Calculated properties

Crystal	System	Theory	Remark	Average surface M–O_2c bond length [Å]	⟨q_Bader⟩ of surface O_2c [e]	Average surface M–O_3c bond length [Å]	⟨q_Bader⟩ of surface O_3c [e]	Average surface M–O_4c bond length [Å]	⟨q_Bader⟩ of surface O_4c [e]
a free-standing (100) film of 6 cation layers cut from antipolar orthorhombic (Pbca) Hf0.5Zr0.5O2	indexed on a 10.0 × 5.2 × 5.1 Å cell, Hf and Zr in alternate planes, at -3% biaxial strain, bare	r²SCAN+rVV10	not checked against measurements; it may have no barrier to the lower form; only metastable	2.01	-1.27	2.08	-1.31	2.21	-1.33